Simulation summary

RPBE predicts that the (0001) surface plane of Na-Pd-Pt-In compound Na$_{2}$PdPtIn (P3m1, #156) (remark: on the second side of (0001), C next to Pt, O to In and Na) has a RPBE activation energy for CO$_{2}$ dissociation from the gas phase of 0.83 eV, a RPBE activation energy for CO$_{2}$* dissociation of 1.78 eV and a CO$_{2}$ dissociation TS energy (RPBE) of 0.83 eV.